Formula & System & Functional & Remark & E$_{ads}$ of both molecules co-adsorbed before reaction, negative when bound [eV] & ΔE$_{rxn}$ (separated reactants → separated products) [eV] & Energy change on going from infinitely separated reactants to surface-bound products, before any desorb [eV] & Desorption energy of both gaseous products [eV] \\
\hline
(101) face of α-cristobalite (SiO$_2$) bearing 4.9 single silanols (≡Si–OH) per square nanometre & reaction O-H* + Si(OMe)4 + MeNH2 → O-Si(OMe)3* + MeOH + MeNH2 (first ligand exchange), simulation cell of area 1.63 nm² & HSE06-D3(BJ)//r2SCAN+rVV10 with a ωB97M-V cluster correction & not checked against measurements & -1.86 & -0.81 & -2.22 & 1.42 \\